Calculated properties

r²SCAN gives an O atom (bonded to 1 In, 1 Ga and 2 Zn at 1.86 to 2.34 Å) in amorphous InGaZnO4 of low density (4.75 g/cm³) (defect-free, quenched sample 8) (remark: such values missed their lab check; a learned potential made the glass) a ¹⁷O quadrupolar coupling constant C_Q of 2.81 MHz and a η_Q of 0.78.